Relaxed structures from a DFT study of the reaction O-GeCl3* + Sb(SiMe3)3 → O-GeCl2(Sb(SiMe3)2)* + SiMe3Cl (ligand swap with a co-reactant; following O-H* + GeCl4 → O-GeCl3* + HCl; the grafted Ge is bonded to one O of the surface) on α-cristobalite SiO2(101) with 4.9 single silanols per nm²

They can include metastable forms and reference structures, such as a clean host or a free molecule. Learned potentials proposed many of the starting structures, and made any amorphous part.

A slab (Cl3GeH15O64Si32), relaxed in r2SCAN+rVV10 with the first 40 atoms held:
115
Lattice="12.8567 0 0 -2.0524 12.6918 0 0 0 30" pbc="T T F"
H 7.08 2.814 6
H 3.353 5.987 6
H -0.375 9.16 6
H 8.755 12.333 6
H 1.73 0.184 6.474
H 10.859 3.357 6.474
H 7.132 6.53 6.474
H 3.405 9.703 6.474
O 5.86 1.102 7.332
O 2.133 4.275 7.332
O 11.262 7.448 7.332
O 7.535 10.621 7.332
Si 6.589 2.542 7.355
Si 2.862 5.715 7.355
Si -0.866 8.888 7.355
Si 8.264 12.061 7.355
Si 2.254 0.294 7.843
O 9.266 0.518 7.774
Si 11.383 3.467 7.843
O 5.539 3.691 7.774
Si 7.656 6.64 7.843
O 1.812 6.864 7.774
Si 3.929 9.813 7.843
O 10.942 10.037 7.774
O 0 2.816 7.898
O 9.129 5.989 7.898
O 5.402 9.162 7.898
O 1.675 12.335 7.898
Si 5.232 0.017 8.345
O 2.383 1.84 8.29
Si 1.505 3.19 8.345
O 11.512 5.013 8.29
Si 10.634 6.363 8.345
O 7.785 8.186 8.29
Si 6.907 9.536 8.345
O 4.058 11.358 8.29
O 7.806 2.577 8.414
O 4.078 5.75 8.414
O 0.351 8.923 8.414
O 9.48 12.096 8.414
Si 10.775 11.238 8.848
Si 9.107 1.719 8.854
O 10.408 2.677 8.863
Si 5.378 4.892 8.853
O 6.68 5.848 8.863
Si 1.651 8.064 8.853
O 2.951 9.022 8.864
O -0.774 12.187 8.866
O 5.25 0.643 9.836
O 1.525 3.826 9.826
O 10.667 7.01 9.82
O 6.926 10.182 9.821
O 10.529 10.661 10.336
O 8.933 1.148 10.353
O 5.193 4.322 10.354
O 1.467 7.486 10.352
O 9.226 5.323 11.217
O 5.475 8.512 11.228
Si 4.61 0.408 11.297
O 0.112 2.134 11.255
Si 0.87 3.566 11.273
Si 9.997 6.747 11.258
Si 6.262 9.929 11.265
O 1.738 11.697 11.262
O -0.158 4.763 11.619
O 8.965 7.939 11.597
O 5.245 11.129 11.619
O 3.606 1.623 11.652
Si 9.412 1.354 11.889
Si 5.685 4.537 11.884
Si 1.938 7.684 11.889
Si 11.039 10.833 11.859
O -0.346 10.183 11.999
O 10.885 0.74 12.133
O 7.156 3.924 12.12
O 3.415 7.093 12.141
O 9.535 2.92 12.268
O 5.799 6.103 12.259
O 2.034 9.254 12.273
Si 1.172 10.613 12.315
O -1.662 12.388 12.266
O 5.768 0.396 12.421
Si 12.436 1.09 12.385
O 2.038 3.605 12.391
Si 8.703 4.297 12.365
O 11.157 6.768 12.386
Si 4.963 7.478 12.372
O 7.429 9.933 12.384
Si 8.737 9.059 12.747
O 8.354 0.584 12.83
Si 3.367 2.768 12.774
O 4.641 3.76 12.845
Si -0.385 5.9 12.752
O 0.892 6.891 12.834
O 10.016 10.046 12.833
Si 5.055 12.245 12.785
O 8.92 5.004 13.819
O 5.179 8.17 13.831
O 1.316 11.318 13.778
O -0.189 1.757 13.853
H 0.715 1.72 14.194
O 2.995 2.121 14.218
H 9.816 4.945 14.179
O -0.744 5.204 14.179
H 6.088 8.181 14.163
O 8.387 8.333 14.161
O 4.88 11.549 14.233
H 8.722 7.439 14.296
H 4.826 10.588 14.274
H -0.319 4.367 14.392
H 3.596 1.499 14.64
Ge 1.224 10.755 15.416
Cl 2.587 9.178 15.749
Cl -0.753 10.121 15.813
Cl 1.719 12.437 16.607

A slab (C9Cl3GeH42O64SbSi35), relaxed in r2SCAN+rVV10 with the first 40 atoms held:
155
Lattice="12.8567 0 0 -2.0524 12.6918 0 0 0 30" pbc="T T F"
H 7.08 2.814 6
H 3.353 5.987 6
H -0.375 9.16 6
H 8.755 12.333 6
H 1.73 0.184 6.474
H 10.859 3.357 6.474
H 7.132 6.53 6.474
H 3.405 9.703 6.474
O 5.86 1.102 7.332
O 2.133 4.275 7.332
O 11.262 7.448 7.332
O 7.535 10.621 7.332
Si 6.589 2.542 7.355
Si 2.862 5.715 7.355
Si -0.866 8.888 7.355
Si 8.264 12.061 7.355
Si 2.254 0.294 7.843
O 9.266 0.518 7.774
Si 11.383 3.467 7.843
O 5.539 3.691 7.774
Si 7.656 6.64 7.843
O 1.812 6.864 7.774
Si 3.929 9.813 7.843
O 10.942 10.037 7.774
O 0 2.816 7.898
O 9.129 5.989 7.898
O 5.402 9.162 7.898
O 1.675 12.335 7.898
Si 5.232 0.017 8.345
O 2.383 1.84 8.29
Si 1.505 3.19 8.345
O 11.512 5.013 8.29
Si 10.634 6.363 8.345
O 7.785 8.186 8.29
Si 6.907 9.536 8.345
O 4.058 11.358 8.29
O 7.806 2.577 8.414
O 4.078 5.75 8.414
O 0.351 8.923 8.414
O 9.48 12.096 8.414
Si 10.776 11.24 8.839
Si 9.107 1.719 8.852
O 10.408 2.676 8.864
Si 5.377 4.893 8.855
O 6.681 5.846 8.865
Si 1.648 8.065 8.856
O 2.954 9.018 8.865
O -0.773 12.188 8.867
O 5.258 0.633 9.84
O 1.549 3.843 9.818
O 10.648 6.996 9.831
O 6.943 10.156 9.831
O 10.519 10.656 10.317
O 8.942 1.134 10.35
O 5.185 4.328 10.358
O 1.439 7.51 10.36
O 0.172 2.084 11.174
Si 4.66 0.353 11.312
Si 0.901 3.531 11.254
O 9.258 5.293 11.263
Si 10.021 6.72 11.29
O 5.518 8.488 11.286
Si 6.318 9.897 11.291
O 1.865 11.605 11.286
O -0.161 4.683 11.634
O 5.311 11.104 11.644
O 3.616 1.529 11.69
O 8.987 7.897 11.676
Si 11.107 10.806 11.809
Si 9.455 1.328 11.875
Si 5.692 4.501 11.888
Si 1.951 7.641 11.891
O -0.28 10.158 11.867
O 3.436 7.034 12.037
O 10.939 0.723 12.092
O 7.164 3.87 12.078
O -1.6 12.359 12.243
Si 12.495 1.059 12.313
O 9.559 2.887 12.271
O 5.801 6.054 12.32
Si 1.208 10.563 12.338
O 5.84 0.393 12.417
O 2.06 3.543 12.38
Si 8.7 4.252 12.378
O 11.209 6.727 12.387
Si 4.962 7.431 12.386
O 2.052 9.186 12.374
O 7.495 9.907 12.397
O 8.44 0.532 12.843
Si 3.386 2.705 12.779
O 4.661 3.693 12.841
Si -0.354 5.837 12.761
O 0.947 6.79 12.831
Si 8.817 9.062 12.791
O 10.105 10.035 12.808
Si 5.111 12.227 12.792
O -0.106 1.757 13.774
O 1.242 11.331 13.766
O 8.825 4.896 13.863
O 5.187 8.027 13.882
H 0.825 1.774 14.043
H 4.899 8.927 14.081
O 3.003 2.089 14.238
O -0.685 5.129 14.192
H 9.709 5.133 14.165
O 4.938 11.453 14.205
H -0.443 4.199 14.266
O 8.675 8.474 14.295
H 7.879 7.959 14.464
H 9.54 11.525 14.477
H 3.604 1.439 14.649
H 4.277 11.805 14.825
H 11.101 0.415 15.101
Cl -0.519 9.283 15.171
H 7.953 11.719 15.218
C 9.001 12.032 15.276
Ge 1.042 10.9 15.457
H 1.238 3.199 15.717
Cl 4.66 0.048 15.962
Cl 2.593 9.521 16.136
H -0.276 2.574 16.398
C 0.689 3.018 16.643
H 9.875 9.128 16.626
H 3.881 2.713 16.789
Si 9.666 11.575 16.938
H 0.509 3.989 17.113
Sb -0.618 12.137 17.136
H 8.336 9.596 17.347
C 9.415 9.784 17.365
Si 1.735 1.984 17.785
C 3.494 2.579 17.798
H 11.135 1.041 18.053
H 0.842 8.715 18.061
H 4.167 1.911 18.334
H 3.496 3.553 18.299
H 7.856 12.493 18.289
C 8.935 12.674 18.269
H 9.785 9.532 18.36
H -0.867 8.635 18.476
C 0.11 8.97 18.826
H 2.509 11.291 18.823
Si 0.122 10.786 19.234
H 9.326 12.461 19.265
C 1.069 2.036 19.538
H 0.072 1.608 19.642
H 0.356 8.415 19.737
C 1.829 11.398 19.671
H 1.014 3.086 19.84
H 1.82 12.449 19.965
H 1.741 1.528 20.232
H 10.763 10.726 20.363
H 2.23 10.816 20.506
C -1.104 11.114 20.612
H -1.204 12.17 20.86
H -0.762 10.59 21.51

A slab (C9Cl3GeH42O64SbSi35), relaxed in r2SCAN+rVV10 with the first 40 atoms held:
155
Lattice="12.8567 0 0 -2.0524 12.6918 0 0 0 30" pbc="T T F"
H 7.08 2.814 6
H 3.353 5.987 6
H -0.375 9.16 6
H 8.755 12.333 6
H 1.73 0.184 6.474
H 10.859 3.357 6.474
H 7.132 6.53 6.474
H 3.405 9.703 6.474
O 5.86 1.102 7.332
O 2.133 4.275 7.332
O 11.262 7.448 7.332
O 7.535 10.621 7.332
Si 6.589 2.542 7.355
Si 2.862 5.715 7.355
Si -0.866 8.888 7.355
Si 8.264 12.061 7.355
Si 2.254 0.294 7.843
O 9.266 0.518 7.774
Si 11.383 3.467 7.843
O 5.539 3.691 7.774
Si 7.656 6.64 7.843
O 1.812 6.864 7.774
Si 3.929 9.813 7.843
O 10.942 10.037 7.774
O 0 2.816 7.898
O 9.129 5.989 7.898
O 5.402 9.162 7.898
O 1.675 12.335 7.898
Si 5.232 0.017 8.345
O 2.383 1.84 8.29
Si 1.505 3.19 8.345
O 11.512 5.013 8.29
Si 10.634 6.363 8.345
O 7.785 8.186 8.29
Si 6.907 9.536 8.345
O 4.058 11.358 8.29
O 7.806 2.577 8.414
O 4.078 5.75 8.414
O 0.351 8.923 8.414
O 9.48 12.096 8.414
Si 10.776 11.239 8.839
Si 9.107 1.718 8.853
O 10.408 2.676 8.864
Si 5.377 4.893 8.855
O 6.681 5.846 8.865
Si 1.649 8.066 8.855
O 2.954 9.018 8.865
O -0.773 12.189 8.867
O 5.257 0.634 9.84
O 1.548 3.842 9.818
O 10.648 6.995 9.831
O 6.944 10.157 9.83
O 10.521 10.654 10.317
O 8.944 1.134 10.351
O 5.183 4.329 10.358
O 1.438 7.51 10.358
O 0.174 2.083 11.178
Si 4.66 0.355 11.313
Si 0.902 3.531 11.256
O 9.259 5.29 11.26
Si 10.021 6.717 11.29
O 5.52 8.486 11.281
Si 6.319 9.896 11.29
O 1.865 11.607 11.289
O -0.159 4.683 11.637
O 5.312 11.103 11.642
O 3.617 1.532 11.69
O 8.986 7.893 11.677
Si -1.748 10.803 11.809
Si 9.456 1.327 11.877
Si 5.693 4.502 11.887
Si 1.953 7.642 11.888
O -0.276 10.157 11.868
O 3.436 7.03 12.029
O 10.94 0.723 12.097
O 7.164 3.869 12.074
O -1.6 12.356 12.243
Si 12.497 1.057 12.316
O 9.558 2.886 12.274
O 5.803 6.055 12.319
Si 1.211 10.562 12.34
O 5.843 0.395 12.415
O 2.063 3.545 12.38
Si 8.7 4.251 12.377
O 11.207 6.723 12.39
Si 4.962 7.43 12.382
O 2.057 9.186 12.37
O 7.497 9.906 12.395
O 8.44 0.529 12.844
Si 3.387 2.707 12.78
O 4.663 3.695 12.842
Si -0.352 5.838 12.764
O 0.946 6.795 12.828
Si 8.818 9.059 12.791
O 10.109 10.029 12.806
Si 5.111 12.225 12.79
O -0.1 1.754 13.777
O 1.246 11.325 13.772
O 8.82 4.898 13.861
O 5.179 8.032 13.876
H 0.832 1.768 14.045
H 4.872 8.927 14.07
O 3.004 2.09 14.239
O -0.679 5.133 14.197
H 9.705 5.131 14.167
O 4.932 11.446 14.199
H -0.424 4.207 14.279
O 8.675 8.475 14.297
H 7.883 7.955 14.466
H 9.613 11.491 14.504
H 3.605 1.44 14.651
H 4.282 11.804 14.826
H 11.157 0.373 15.135
Cl -0.497 9.262 15.167
H 8.014 11.669 15.225
C 9.06 11.988 15.3
Ge 1.056 10.884 15.462
H 1.259 3.128 15.756
Cl 4.665 0.045 15.964
Cl 2.616 9.514 16.135
H -0.257 2.505 16.433
C 0.705 2.956 16.68
H 9.963 9.075 16.669
H 3.898 2.677 16.852
Si 9.703 11.519 16.966
H 0.518 3.931 17.14
Sb -0.587 12.089 17.177
H 8.386 9.517 17.315
C 9.459 9.725 17.383
Si 1.75 1.933 17.834
C 3.505 2.537 17.858
H 11.152 0.979 18.084
H 0.875 8.661 18.061
H 7.872 12.426 18.298
C 8.952 12.609 18.293
H 4.179 1.871 18.396
H 3.501 3.509 18.364
H 9.788 9.482 18.395
H -0.831 8.576 18.49
C 0.149 8.909 18.835
H 2.551 11.229 18.86
Si 0.162 10.721 19.259
H 9.33 12.393 19.293
C 1.072 1.98 19.582
H 0.076 1.55 19.68
H 0.403 8.346 19.739
C 1.867 11.333 19.704
H 1.014 3.03 19.885
H 1.854 12.383 20.001
H 1.741 1.473 20.281
H 10.799 10.66 20.378
H 2.264 10.75 20.54
C -1.067 11.04 20.635
H -1.162 12.094 20.894
H -0.733 10.505 21.53

A slab (C9Cl3GeH42O64SbSi35), relaxed in r2SCAN+rVV10 with the first 40 atoms held:
155
Lattice="12.8567 0 0 -2.0524 12.6918 0 0 0 30" pbc="T T F"
H 7.08 2.814 6
H 3.353 5.987 6
H -0.375 9.16 6
H 8.755 12.333 6
H 1.73 0.184 6.474
H 10.859 3.357 6.474
H 7.132 6.53 6.474
H 3.405 9.703 6.474
O 5.86 1.102 7.332
O 2.133 4.275 7.332
O 11.262 7.448 7.332
O 7.535 10.621 7.332
Si 6.589 2.542 7.355
Si 2.862 5.715 7.355
Si -0.866 8.888 7.355
Si 8.264 12.061 7.355
Si 2.254 0.294 7.843
O 9.266 0.518 7.774
Si 11.383 3.467 7.843
O 5.539 3.691 7.774
Si 7.656 6.64 7.843
O 1.812 6.864 7.774
Si 3.929 9.813 7.843
O 10.942 10.037 7.774
O 0 2.816 7.898
O 9.129 5.989 7.898
O 5.402 9.162 7.898
O 1.675 12.335 7.898
Si 5.232 0.017 8.345
O 2.383 1.84 8.29
Si 1.505 3.19 8.345
O 11.512 5.013 8.29
Si 10.634 6.363 8.345
O 7.785 8.186 8.29
Si 6.907 9.536 8.345
O 4.058 11.358 8.29
O 7.806 2.577 8.414
O 4.078 5.75 8.414
O 0.351 8.923 8.414
O 9.48 12.096 8.414
Si 10.774 11.237 8.847
Si 9.105 1.719 8.85
O 10.408 2.674 8.863
Si 5.38 4.894 8.853
O 6.681 5.849 8.863
Si 1.65 8.066 8.852
O 2.952 9.02 8.865
O -0.774 12.186 8.867
O 5.264 0.621 9.844
O 1.534 3.81 9.837
O 10.675 7.008 9.82
O 6.925 10.183 9.823
O 8.903 1.145 10.343
O 10.523 10.654 10.331
O 5.204 4.326 10.355
O 1.451 7.499 10.352
O 0.11 2.109 11.239
O 9.255 5.296 11.205
O 5.504 8.481 11.212
Si 4.625 0.371 11.303
Si 0.89 3.528 11.288
Si 10.015 6.725 11.259
Si 6.273 9.908 11.27
O 1.754 11.659 11.27
O 3.623 1.589 11.642
O 8.977 7.907 11.609
O 5.248 11.094 11.649
O -0.133 4.724 11.653
Si 9.41 1.333 11.868
Si 5.702 4.526 11.884
Si 1.943 7.679 11.884
Si 11.037 10.815 11.852
O -0.35 10.158 11.987
O 10.878 0.693 12.056
O 7.178 3.919 12.114
O 3.42 7.074 12.09
O 9.554 2.894 12.263
O 5.802 6.087 12.285
O 2.036 9.239 12.308
Si 1.163 10.592 12.326
O -1.661 12.37 12.266
O 5.771 0.349 12.44
Si 12.417 1.063 12.354
O 2.049 3.528 12.418
Si 8.728 4.276 12.357
O 11.176 6.739 12.384
Si 4.96 7.463 12.357
O 7.444 9.905 12.384
O 8.363 0.572 12.825
Si 3.402 2.722 12.78
O 4.667 3.728 12.832
Si -0.365 5.88 12.763
O 0.91 6.871 12.829
Si 8.75 9.031 12.754
O 10.026 10.025 12.834
Si 5.075 12.222 12.807
O -0.264 1.75 13.82
O 8.955 4.986 13.809
O 5.114 8.178 13.809
O 1.263 11.318 13.783
H 6.01 8.298 14.149
O 3.128 2.045 14.234
H 9.855 4.936 14.161
O -0.718 5.219 14.209
O 8.415 8.314 14.174
H 0.513 1.481 14.322
H 8.677 7.393 14.286
O 4.986 11.572 14.281
H -0.256 4.409 14.449
H 4.625 10.687 14.393
H 3.843 1.544 14.636
H 2.29 6.007 14.786
H 3.852 5.225 15.028
H 2.37 4.306 15.291
H 6.509 6.472 15.327
C 2.83 5.292 15.41
Ge 0.65 10.994 15.373
Cl 0.398 8.916 15.648
Cl -1.243 11.914 15.653
C 6.775 6.172 16.342
H 7.855 5.997 16.367
H 7.166 9.461 16.429
H 6.289 5.213 16.529
Cl 2.037 11.895 16.687
Si 2.8 5.815 17.207
H 0.402 6.536 17.169
Sb 3.852 8.168 17.28
C 7.335 9.001 17.404
H 8.403 8.772 17.479
Si 6.304 7.452 17.636
H 0.581 4.861 17.694
C 1.01 5.865 17.778
H 4.715 4.369 17.925
H 3.162 3.56 18.135
C 3.682 4.518 18.241
H 7.095 9.746 18.167
H 0.914 6.176 18.82
H 1.403 10.3 19.1
H 3.689 4.778 19.301
C 6.697 6.728 19.324
H 0.773 8.663 19.286
H 7.756 6.454 19.363
H 6.111 5.831 19.53
H 4.378 10.934 19.639
Si 3.231 8.726 19.717
C 1.475 9.391 19.7
H 6.512 7.445 20.126
C 4.387 10.078 20.318
H 5.418 9.726 20.393
H 2.561 6.517 20.66
H 1.149 9.631 20.717
C 3.289 7.287 20.922
H 4.273 6.819 20.963
H 4.081 10.43 21.307
H 3.044 7.645 21.927

A slab (C9Cl3GeH42O64SbSi35), relaxed in r2SCAN+rVV10 with the first 40 atoms held:
155
Lattice="12.8567 0 0 -2.0524 12.6918 0 0 0 30" pbc="T T F"
H 7.08 2.814 6
H 3.353 5.987 6
H -0.375 9.16 6
H 8.755 12.333 6
H 1.73 0.184 6.474
H 10.859 3.357 6.474
H 7.132 6.53 6.474
H 3.405 9.703 6.474
O 5.86 1.102 7.332
O 2.133 4.275 7.332
O 11.262 7.448 7.332
O 7.535 10.621 7.332
Si 6.589 2.542 7.355
Si 2.862 5.715 7.355
Si -0.866 8.888 7.355
Si 8.264 12.061 7.355
Si 2.254 0.294 7.843
O 9.266 0.518 7.774
Si 11.383 3.467 7.843
O 5.539 3.691 7.774
Si 7.656 6.64 7.843
O 1.812 6.864 7.774
Si 3.929 9.813 7.843
O 10.942 10.037 7.774
O 0 2.816 7.898
O 9.129 5.989 7.898
O 5.402 9.162 7.898
O 1.675 12.335 7.898
Si 5.232 0.017 8.345
O 2.383 1.84 8.29
Si 1.505 3.19 8.345
O 11.512 5.013 8.29
Si 10.634 6.363 8.345
O 7.785 8.186 8.29
Si 6.907 9.536 8.345
O 4.058 11.358 8.29
O 7.806 2.577 8.414
O 4.078 5.75 8.414
O 0.351 8.923 8.414
O 9.48 12.096 8.414
Si 1.653 8.066 8.85
Si 10.775 11.238 8.846
Si 9.104 1.718 8.851
O 10.408 2.673 8.864
Si 5.379 4.893 8.852
O 6.68 5.848 8.863
O 2.951 9.025 8.864
O -0.774 12.188 8.866
O 5.263 0.65 9.832
O 1.523 3.803 9.838
O 10.648 7.003 9.826
O 6.938 10.19 9.817
O 8.901 1.131 10.34
O 1.486 7.487 10.35
O 10.544 10.648 10.33
O 5.192 4.325 10.352
O 5.508 8.506 11.219
Si 4.62 0.428 11.292
O 0.095 2.168 11.324
Si 0.877 3.583 11.301
O 9.24 5.319 11.26
Si 10.006 6.743 11.281
Si 6.279 9.93 11.259
O 1.732 11.728 11.253
O 3.629 1.651 11.644
O -0.117 4.816 11.616
O 8.981 7.937 11.648
O 5.247 11.118 11.611
Si 11.065 10.841 11.847
Si 9.41 1.318 11.866
Si 5.706 4.535 11.875
Si 1.98 7.712 11.875
O -0.322 10.183 11.998
O 10.876 0.674 12.056
O 7.168 3.895 12.09
O 3.45 7.106 12.135
O 9.552 2.882 12.244
O 2.086 9.287 12.231
O -1.636 12.4 12.229
O 5.837 6.1 12.251
Si 1.195 10.626 12.297
O 5.773 0.395 12.423
Si 12.405 1.067 12.388
O 2.052 3.608 12.415
Si 8.713 4.255 12.37
O 11.181 6.769 12.392
Si 5.002 7.474 12.367
O 7.443 9.945 12.38
O 8.36 0.559 12.829
Si 3.391 2.783 12.78
O 4.659 3.783 12.849
Si -0.333 5.945 12.761
O 0.93 6.955 12.839
Si 8.757 9.09 12.765
O 10.045 10.066 12.833
Si 5.053 12.23 12.779
O 5.225 8.168 13.827
O 1.345 11.316 13.77
O 12.496 1.637 13.901
O 8.894 4.895 13.855
O 3.079 2.113 14.229
O -0.625 5.253 14.191
H 6.133 8.149 14.162
O 8.386 8.449 14.213
O 4.846 11.516 14.217
H 0.512 1.782 14.282
H 9.764 4.79 14.26
H 4.929 10.556 14.253
H 3.703 1.47 14.581
H 8.957 7.77 14.588
H 0.052 5.254 14.89
Ge 1.214 10.748 15.399
H 10.678 6.675 15.539
Cl 2.322 8.971 15.697
H 10.848 3.413 15.755
Cl -0.83 10.402 15.838
H 1.604 1.819 16.279
H 9.259 3.649 16.503
H 9.177 6.613 16.506
H -0.125 1.656 16.629
C 10.27 6.671 16.553
Cl 1.974 12.307 16.617
C 10.335 3.605 16.7
H 10.542 7.615 17.03
C 0.873 1.632 17.07
H 10.515 2.742 17.344
Sb 0.639 5.206 17.389
H 1.046 0.622 17.454
Si 10.916 5.19 17.518
H 0.413 8.786 18.171
H 3.536 3.126 18.254
H 3.301 7.588 18.348
Si 1.068 2.892 18.439
C 2.84 2.867 19.055
H 9.124 5.236 19.214
H -0.848 8.188 19.248
C 0.228 8.345 19.152
C 10.216 5.29 19.256
C 3.029 7.114 19.293
H 3.097 1.866 19.414
H 3.62 6.201 19.389
Si 1.192 6.753 19.368
H 11.737 2.357 19.505
H 10.482 6.231 19.742
C -0.087 2.445 19.848
H 2.999 3.567 19.877
H 10.569 4.473 19.887
H 0.528 9.074 19.912
H 3.317 7.788 20.105
H 0.206 1.474 20.258
H -0.06 3.175 20.657
C 0.788 6.003 21.039
H -0.267 5.738 21.124
H 1.379 5.105 21.23
H 1.019 6.725 21.829

A slab (C6Cl2GeH33O64SbSi34), relaxed in r2SCAN+rVV10 with the first 40 atoms held:
141
Lattice="12.8567 0 0 -2.0524 12.6918 0 0 0 30" pbc="T T F"
H 7.08 2.814 6
H 3.353 5.987 6
H -0.375 9.16 6
H 8.755 12.333 6
H 1.73 0.184 6.474
H 10.859 3.357 6.474
H 7.132 6.53 6.474
H 3.405 9.703 6.474
O 5.86 1.102 7.332
O 2.133 4.275 7.332
O 11.262 7.448 7.332
O 7.535 10.621 7.332
Si 6.589 2.542 7.355
Si 2.862 5.715 7.355
Si -0.866 8.888 7.355
Si 8.264 12.061 7.355
Si 2.254 0.294 7.843
O 9.266 0.518 7.774
Si 11.383 3.467 7.843
O 5.539 3.691 7.774
Si 7.656 6.64 7.843
O 1.812 6.864 7.774
Si 3.929 9.813 7.843
O 10.942 10.037 7.774
O 0 2.816 7.898
O 9.129 5.989 7.898
O 5.402 9.162 7.898
O 1.675 12.335 7.898
Si 5.232 0.017 8.345
O 2.383 1.84 8.29
Si 1.505 3.19 8.345
O 11.512 5.013 8.29
Si 10.634 6.363 8.345
O 7.785 8.186 8.29
Si 6.907 9.536 8.345
O 4.058 11.358 8.29
O 7.806 2.577 8.414
O 4.078 5.75 8.414
O 0.351 8.923 8.414
O 9.48 12.096 8.414
Si 10.777 11.24 8.847
Si 9.109 1.719 8.851
O 10.408 2.678 8.863
Si 5.376 4.892 8.855
O 6.68 5.847 8.864
Si 1.649 8.065 8.852
O 2.953 9.02 8.866
O -0.772 12.189 8.866
O 5.243 0.622 9.849
O 1.541 3.851 9.81
O 10.65 7.003 9.827
O 6.941 10.158 9.828
O 8.949 1.135 10.347
O 10.549 10.678 10.342
O 5.176 4.323 10.354
O 1.442 7.497 10.35
O 0.169 2.115 11.21
Si 0.891 3.563 11.249
Si 4.635 0.379 11.324
O 9.204 5.352 11.263
Si 10 6.759 11.281
O 5.466 8.539 11.295
Si 6.29 9.936 11.281
O 1.811 11.645 11.331
O -0.178 4.72 11.598
O 9.001 7.975 11.638
O 5.304 11.172 11.595
O 3.611 1.576 11.692
Si 9.456 1.364 11.869
Si 5.683 4.517 11.882
Si 1.946 7.643 11.881
Si 11.088 10.854 11.855
O -0.308 10.182 11.988
O 10.932 0.755 12.11
O 7.15 3.878 12.076
O 3.425 7.034 12.061
O 9.562 2.933 12.224
O 5.807 6.08 12.274
O 2.046 9.193 12.342
O -1.605 12.406 12.277
O 5.805 0.399 12.444
Si 12.483 1.103 12.363
O 2.065 3.622 12.355
Si 8.683 4.281 12.368
O 11.182 6.742 12.387
Si 4.955 7.446 12.382
O 7.456 9.937 12.397
Si 1.207 10.575 12.382
Si -0.376 5.853 12.74
O 8.418 0.592 12.831
Si 3.365 2.757 12.776
O 4.649 3.733 12.85
O 0.92 6.817 12.822
Si 8.789 9.106 12.782
O 10.059 10.102 12.846
Si 5.111 12.269 12.775
O -0.15 1.817 13.814
O 8.805 4.904 13.86
O 5.205 8.014 13.885
O 1.323 11.245 13.855
H 0.762 1.81 14.146
H 4.987 8.933 14.082
O 2.929 2.154 14.221
H -0.472 4.185 14.222
O -0.681 5.126 14.168
H 9.689 5.108 14.184
O 5.024 11.492 14.192
O 8.629 8.457 14.259
H 7.808 7.974 14.409
H 3.381 1.402 14.615
H 4.203 11.452 14.694
H 1.679 5.954 15.309
H 9.218 10.961 15.376
Ge 0.968 10.618 15.483
Sb -0.763 8.692 15.595
H 2.751 7.243 15.867
H 10.468 12.069 15.959
C 2.05 6.474 16.193
Cl 2.995 10.149 16.195
C 9.724 11.332 16.268
Cl 0.566 12.518 16.482
H 11.867 5.348 16.772
H 2.604 5.754 16.803
H 8.719 8.24 16.766
H 8.983 11.848 16.886
Si 0.64 7.175 17.198
Si 10.477 9.927 17.238
C -0.563 5.817 17.66
C 9.185 8.643 17.664
H -0.036 5.044 18.228
H 9.605 7.817 18.24
H 11.477 6.186 18.283
H 8.404 9.109 18.274
H 1.875 8.888 18.537
H -0.687 11.126 18.649
C 1.267 8.009 18.75
C -1.588 10.538 18.82
H 1.891 7.297 19.3
H 10.548 11.174 19.343
H 0.448 8.308 19.404
H -1.339 9.708 19.482
